Simulation summary

crystal; system; theory; remark; initial-state O 1s binding-energy shift (relative to its element's mean in the defect-free film) [eV]; initial-state O 1s binding-energy shift (relative to the same atom without the defect) [eV]
InGaZnO₄ quenched into the amorphous state at 3 K ps⁻¹; "O atom (bonded to 1 In, 2 Ga and 1 Zn; 2.79 Å from the defect) at interstitial H (charge +1; as a hydroxyl; nearest metals Ga at 2.5 Å, Zn at 2.7 Å, Zn at 2.7 Å, In at 2.8 Å and Zn at 2.8 Å)"; r²SCAN; "not checked against measurements; a learned potential made the glass; without the cell's charged background, about 0.2 eV higher per unit of positive charge; with the core hole its sign may differ"; 0.47; 0.01